Calculated properties

| formula | space group | system | theory | remark | mean phonon-defect scattering rate from the mass change alone (2 THz) [ns⁻¹] | mean phonon-defect scattering rate from the mass change alone (3 THz) [ns⁻¹] | mean phonon-defect scattering rate from the mass change alone (4 THz) [ns⁻¹] | mean phonon-defect scattering rate from the mass change alone (6 THz) [ns⁻¹] | mean phonon-defect scattering rate from the mass change alone (8 THz) [ns⁻¹] | mean phonon-defect scattering rate from the mass change alone (12 THz) [ns⁻¹] |
|---|---|---|---|---|---|---|---|---|---|---|
| 4H-SiC | P63mc | Fe on C's site, 4H polytype, quasi-cubic (k) C site, charge +2, 2 unpaired electrons, Fe relaxed off the site, no free-carrier scattering, 1e20 defects/cm³ | PBEsol (partly with r²SCAN force constants) + T-matrix and Boltzmann transport | the same calculation in r2SCAN missed its lab check on dopants that give free carriers; leaves out scattering by the defect's spin or reorientation; from a small supercell, whose images affect the defect strongly; rough, as it relaxed to another structure than r2SCAN's; that move may be an artifact of one k-point; sensitive to a small gap between the defect's levels | 0.22 | 1.4 | 5.9 | 82 | 93 | 47 |